Computed values

## amorphous oxide of In and Ga in the atomic ratio 2:1, Ga atom (bonded to 5 O; 3.78 Å from the defect) at interstitial H (charge +1; as a hydroxyl; nearest metals Ga at 2.4 Å, In at 2.6 Å, Ga at 2.7 Å, In at 2.7 Å and Ga at 2.8 Å)
r²SCAN results
remark: such values missed their lab check; a learned potential made the glass
quadrupole coupling C_Q of ⁷¹Ga: 8.1 MHz
field-gradient asymmetry η: 0.83

## amorphous 5:1:3 indium-gallium-zinc oxide, Zn atom (bonded to 4 O; 3.14 Å from the defect) at an O vacancy holding two H (charge 0; as two H on metals; the missing O was bonded to 2 In, 1 Ga and 1 Zn; nearest metals Zn at 2.1 Å, Ga at 2.1 Å, In at 2.2 Å, In at 2.3 Å and In at 3.4 Å)
LAK on r2SCAN geometries results
remark: such values missed their lab check; a learned potential made the glass; the sign means little, as η is near 1
quadrupole coupling C_Q of ⁶⁷Zn: -29.5 MHz

## the gas-phase abstraction Ti(N(CH3)2)2Cl2 + NH2 → Ti(CH3NCH2)(N(CH3)2)Cl2 + NH3
transition-state theory with Eckart tunneling on PW6B95-D3(BJ)//ωB97X-D3(BJ) results
remark: not checked against measurements
log10 of the rate constant in cm³ molecule⁻¹ s⁻¹ (100 °C, high-pressure limit): -14.3
log10 of the rate constant in cm³ molecule⁻¹ s⁻¹ (200 °C, high-pressure limit): -14.3
log10 of the rate constant in cm³ molecule⁻¹ s⁻¹ (300 °C, high-pressure limit): -14.3
log10 of the rate constant in cm³ molecule⁻¹ s⁻¹ (400 °C, high-pressure limit): -14.2

## amorphous 2:1:2 indium-gallium-zinc oxide, O atom (bonded to 2 In, 1 Ga and 1 Zn; 3.09 Å from the defect) at interstitial H (charge -1; as a hydroxyl; nearest metals Zn at 2.4 Å, In at 2.5 Å, Zn at 2.6 Å, Zn at 3.0 Å and In at 3.0 Å)
r²SCAN results
remark: such values missed their lab check; a learned potential made the glass; it may ionize in a larger cell; metals trap two of the electrons, and in HSE06 such forms are almost never as stable as charge +1; includes a lasting rearrangement of the glass
quadrupole coupling C_Q of ¹⁷O: 3.55 MHz
field-gradient asymmetry η: 0.81

## NbSi2 (niobium disilicide) [P6222], free-standing (10-11) slab, 0.43 nm thick,, atomic layers: 11, termination: Si on both faces, as-cut spacing to next Si layer: 0.67 Å
r²SCAN results
remark: the relaxation wasn't fully converged; magnetic here, unlike the bulk, perhaps spuriously; functionals differ widely on its moments
largest atomic magnetic moment: 0.52 μB
lowest atomic magnetic moment (negative if opposed to the largest): -0.01 μB
net sum of the atomic magnetic moments (per 11-atom cell): 0.72 μB

## adsorbed Mg monomer on ML 1T-SnS2
r2SCAN+rVV10 results
remark: this method missed its lab check on metal adatoms
adsorption energy from the free atom (negative if bound): -2.359 eV

## TiN(111), with a full layer of NH in the places of the next N, band of the symmetric Mo-O stretch of O bonded to Mo (one mode per cell) at the reacting site after the step N-H* + MoO2Cl2 → N-MoO2Cl* + HCl, 0.9 nm² cell
PBEsol results
remark: such values missed their lab check in r2SCAN+rVV10; an idealized termination; the product may have lower forms
harmonic wavenumber: 943 cm-1

## gaseous Sc(NEtMe)2(OH), name: bis(ethylmethylamido)(hydroxo)scandium
G0W0@ωB97X-D3(BJ)//ωB97X-D3(BJ) results
remark: not checked against measurements
binding energy of occupied level 7 (counted from the highest, with levels of like energy grouped): 12.6 eV
binding energy of occupied level 8 (counted from the highest, with levels of like energy grouped): 13.4 eV
binding energy of occupied level 9 (counted from the highest, with levels of like energy grouped): 13.6 eV
binding energy of occupied level 10 (counted from the highest, with levels of like energy grouped): 14.3 eV
binding energy of occupied level 11 (counted from the highest, with levels of like energy grouped): 14.4 eV
binding energy of occupied level 12 (counted from the highest, with levels of like energy grouped): 14.8 eV

## Si on Ge's site in free-standing monolayer GeSe (puckered)
rev-vdW-DF2 results
remark: a lower bound, as the guest's own compounds aren't counted; not checked against measurements
formation energy when neutral (Ge-rich, with Si from diamond-structure Si): 0.54 eV
formation energy when neutral (Se-rich, with Si from diamond-structure Si): 0.25 eV

## CH3CH2O adsorbed on Ru(0001) precovered with 0.6 cymene per nm², 1.59 nm² cell, cymene: p-cymene
RPBE//rev-vdW-DF2 results
remark: the same calculation in rev-vdW-DF2 missed its lab check on clean surfaces
formation energy (against CH4(g), H2O(g) and H2(g)): 1.96 eV

## OH/H-terminated Si(100)-(2×1) (one of each per dimer, all OH on the same side of the dimer row), band of the C-C stretch of CH3 bonded to C (mixed with the rock of CH3 bonded to C; the higher in wavenumber of 2 such; 2 modes per cell) at the reacting site after the step O-H* + Hf(NEtMe)4 → O-Hf(NEtMe)3* + HNEtMe, simulation cell of 1.2 nm²
PBEsol results
remark: the product may have lower forms
mean length of the stretching bonds: 1.522 Å

## t-Hf0.5Zr0.5O2 (101) slab in vacuum (P42/nmc, 3 cation layers), (hkl) relative to a 3.6 Å × 3.6 Å × 5.2 Å cell, planes alternately Hf and Zr, in-plane lattice parameters relaxed, areas from the bulk cut, adsorbate-free
PBEsol on r2SCAN+rVV10 geometries results
remark: not checked against measurements
surface energy (mean of both faces): 0.92 J/m²

## the gas-phase protolysis Co(CH2CHCH2)(CO)3 + HI → CoI(CO)3 + CH3CHCH2
r2SCAN-D4 on a saddle from the learned potential OrbMol-v2 results
remark: not checked against measurements; DFT didn't confirm this saddle
transition-state electronic energy relative to the separated reactants (triplet path): 140.6 kJ/mol

## amorphous In-Ga-Zn oxide (In:Ga:Zn = 1:3:2), O atom (bonded to 1 In, 2 Ga and 1 Zn; 3.57 Å from the defect) at an O vacancy with one H 2.5 Å away (charge -1; as H on metal; the missing O was bonded to 2 In, 1 Ga and 1 Zn; the metals nearest to the vacant site are In at 1.8 Å, In at 1.9 Å, Ga at 2.3 Å, Zn at 2.5 Å and Zn at 3.7 Å)
HSE06 on r2SCAN geometries results
remark: such values missed their lab check; a learned potential made the glass; metals trap two of the electrons, and in HSE06 such forms are almost never as stable as charge +1; the sign means little, as η is near 1
quadrupole coupling C_Q of ¹⁷O: 2.33 MHz

## N(CH3)3/η2-CuAl(001) (Al/Cu-terminated, b < c < a setting), A = 1.23 nm²
rev-vdW-DF2 results
work function (0.8 per nm²): 3.18 eV
mean Bader charge per adsorbate (0.8 per nm²): -0.12 e
work function (1.6 per nm²): 2.55 eV
mean Bader charge per adsorbate (1.6 per nm²): -0.14 e
work function (2.4 per nm²): 2.11 eV
mean Bader charge per adsorbate (2.4 per nm²): -0.16 e

## interstitial H near the interface of Al2O3 on In0.5Ga0.5As(110), 0.3 Å into the amorphous Al2O3 from interface 2, the lower (110) face of In0.5Ga0.5As against Al2O3, bonded to 1 As at charge +1, bonded to 1 As at charge -1
r²SCAN results
remark: one site in one model; one charge is only metastable; the glass itself may hold the carrier; includes a wider rearrangement of the stack; the same calculation in HSE06 missed its lab check
transition level above valence band of In0.5Ga0.5As (0/-1): 0.77 eV

## amorphous oxide of In and Zn in the atomic ratio 1:1, In atom (bonded to 5 O at 2.06 to 2.19 Å), pristine, quenched model 7
r²SCAN results
remark: such values missed their lab check, which had only other elements; a learned potential made the glass; the sign means little, as η is near 1
quadrupole coupling C_Q of ¹¹⁵In: -77 MHz
field-gradient asymmetry η: 0.99

## H2 + Br → HBr + H, all adsorbed, on Si-terminated HfSi(210) (axes b < c < a)
harmonic transition-state theory on r2SCAN+rVV10//rev-vdW-DF2 results
remark: the same calculation in rev-vdW-DF2 missed its lab check on barriers; probably too high; no saddle, and the path may rise further
log10 of the forward rate constant in s⁻¹ (200 °C, per site at unit coverages): -8.2
log10 of the forward rate constant in s⁻¹ (300 °C, per site at unit coverages): -4.3
log10 of the forward rate constant in s⁻¹ (400 °C, per site at unit coverages): -1.6
log10 of the backward rate constant in s⁻¹ (300 °C, per site at unit coverages): 8.0

## bulk InSb (F-43m) in which 1.56% of the antimony sites are occupied by carbon (impurity density 2.3×10²⁰ cm⁻³), neutral dopant repeated periodically, cell clamped at the dopant-free r2SCAN+rVV10 lattice, SO coupling ignored
TASK on r2SCAN geometries results
remark: the same calculation in HSE06 missed its lab check
computed change in the band gap on doping (between the host-like band edges): -0.143 eV

## Ta_Hf paired with an adjacent V_S in unsupported monolayer 1T-HfS2
r2SCAN+rVV10 results
remark: depends on the cell's size; not checked against measurements
formation energy when neutral (from bcc Ta, hcp Hf and α-S): 6.04 eV

## 3C-silicon carbide [F-43m], Vac_Si–B_Si, 3C structure, spin-1 center with net charge -1 and roughly Cs symmetry
r2SCAN on HSE06 geometries results
remark: the ground state is unsure; may be spin-contaminated
net spin on all the B atoms: 0.01 electrons
net spin on all the C atoms: 1.93 electrons
net spin on all the Si atoms: 0.06 electrons

## H atom transfer from adsorbed CH3C(CH2)NH2 to the Al-terminated NiAl(100) surface, leaving CH2C(CH2)NH2*
r2SCAN+rVV10//rev-vdW-DF2 results
remark: the same calculation in rev-vdW-DF2 missed its lab check; a much lower path may exist
activation barrier from the adsorbed reactant: 1.42 eV
energy of the transition state relative to the gas-phase reactant: -1.36 eV

## reaction IrCl(CO)* → IrCl* + CO* on Si-terminated IrSi(011) (axes b < a < c) precovered with 2.5 Cl per nm², A = 1.57 nm²
harmonic transition-state theory on RPBE//rev-vdW-DF2 results
log10 of the backward rate constant in s⁻¹ (300 °C, per site at unit coverages): 10.5

## vacant O site in amorphous In–W oxide (In:W = 5:1)
HISS results
remark: a learned potential made the glass; not checked against measurements; only 12 of 24 sites gave a value; in r2SCAN it would probably ionise first at most sites; a larger cell would probably lower r2SCAN's barrier at some sites
standard deviation over sites of the lowest single-hop barrier (charge 0, the vacancy moves): 0.90 eV